Computed values

- alpha-quartz GeO2 in P3121, N on O's site next to Y on Ge's site, charge 0, spin 1, about C1 symmetry, nucleus: Y with 5 O at 2.04 to 2.84 Å and 1 N at 2.56 Å, part of the defect, 2.56 Å from the atom with the most spin: DD-PBE0 on HSE06 geometries Voronoi spin population of the atom -0.004 electrons
- a 3-atom Ag cluster on Rh(111), unreacted with the surface: DFT-PBEsol (remark: the same calculation in r2SCAN+rVV10 missed its lab check) energy of the heaped or upright form relative to the flat-lying form 1.26 eV
- interstitial H in amorphous In-W oxide (In:W = 5:1), 165-atom sample no. 6: HISS (remark: a learned potential made the glass; the activation energy is too high, to judge by measurements on In-Ga-Zn oxides) long-range diffusion barrier relative to the most stable site, q = +1 1.78 eV
- hexagonal La2O3 in P-3m1, Ge on La's site next to a vacancy of La, charge -2, atom: Ge with 4 O at 1.76 to 1.80 Å, part of the defect: DFT (r2SCAN) QTAIM atomic charge of Ge in the ground state 2.36 e
- monoclinic HfO2 in P21/c, Sc on Hf's site next to Ti on Hf's site, charge 0, spin 1/2, about C1 symmetry, nucleus: O with 2 Hf at 2.15 to 2.23 Å and 1 Sc at 2.19 Å, with the most spin: r2SCAN on HSE06 geometries (remark: a lower, rearranged state exists) ¹⁷O nuclear quadrupole coupling e²Qq/h -11.5 MHz, Voronoi spin population of the atom 0.670 electrons
- gaseous AlH2(NH2), name: amidodihydridoaluminium: G0W0@ωB97X-D3(BJ)//ωB97X-D3(BJ) (remark: not checked against measurements) IE of occupied level 2, numbered from the top with degenerate levels merged 11.3 eV, IE of occupied level 3, numbered from the top with degenerate levels merged 12.7 eV, IE of occupied level 4, numbered from the top with degenerate levels merged 15.4 eV, IE of occupied level 5, numbered from the top with degenerate levels merged 16.6 eV, IE of occupied level 6, numbered from the top with degenerate levels merged 26.4 eV
- hydroxylated (0001) surface of wurtzite ZnO with 5.6 bridging OH groups per nm², surface O atom (bonded to H and 2 Zn; accepting an H bond from O; 0.2 Å above the adsorbate-free surface's top heavy atom) beside reacted ZnEt2 (split into C2H5Zn (on O) and C2H5 (on Zn)), coverage 0.92 per nm²: r2SCAN on r2SCAN+rVV10 geometries (remark: the slab has an unscreened polarization field; other products may be lower) atoms-in-molecules (AIM) charge on O in the ground state -1.28 e, Bader charge on O in the core-hole state, including the charge of the hole -0.80 e
- α-aluminum(III) oxide in R-3c, $\mathrm{Cu_{i}}$-$\mathrm{N_{O}}$ complex, charge -1, spin 1/2, about C1 symmetry, nucleus: Cu with 1 N at 1.93 Å, 3 O at 2.01 to 2.29 Å and 2 Al at 2.12 to 2.25 Å, part of the defect, 2.12 Å from the atom with the most spin: PBEsol on HSE06 geometries (remark: transition-metal guests' couplings missed their lab check; this charge is never the stable one) copper-63 isotropic hyperfine parameter 2265 MHz, axial hyperfine parameter b of copper-63 (A∥ = a$_{iso}$ + 2b) 50.9 MHz
- HfB2 in P6/mmm, Pt migration by the interstitial mechanism: DFT (r2SCAN) (remark: not checked against measurements; may not be converged with the cell's size) formation energy of the highest transition state for Pt migration, referenced to bulk Pt 12.79 eV
- amorphous form of Ga$_{2}$O$_{3}$, O atom (bonded to 3 Ga; 2.92 Å from the defect) (the lower in coupling of 2 such) at an O vacancy holding two H (charge +2; as one H on metal and a hydroxyl; the missing O was bonded to 3 Ga; nearest metals Ga at 1.8 Å, Ga at 1.9 Å, Ga at 2.3 Å, Ga at 3.0 Å and Ga at 3.7 Å): HSE06 on r2SCAN geometries (remark: such values missed their lab check; a learned potential made the glass) ¹⁷O quadrupole coupling constant (C_Q) 5.86 MHz
- amorphous In-Ga-Zn-O (In:Ga:Zn = 2:1:2), O atom (bonded to 2 In and 1 Ga; 3.32 Å from the defect) at an O vacancy holding one H (charge +1; as H on metal; the missing O was bonded to 2 Ga and 1 Zn; nearest metals Ga at 1.7 Å, Zn at 2.1 Å, Ga at 2.8 Å, Zn at 2.9 Å and In at 3.4 Å): DFT (r2SCAN) (remark: such values missed their lab check; a learned potential made the glass; includes a lasting rearrangement of the glass) ¹⁷O quadrupole coupling constant (C_Q) 6.59 MHz, quadrupolar asymmetry 0.15
- Rh at the (10-12)[1-210] symmetric tilt grain boundary in hcp Ru, substituting for Ru 3.4 Å from the boundary plane, one solute atom per 0.69 nm²: DFT (r2SCAN) (remark: this method missed its lab check) E$_{seg}$ vs. substitutional solute in bulk Ru (E$_{seg}$ < 0: segregation favored) -0.02 eV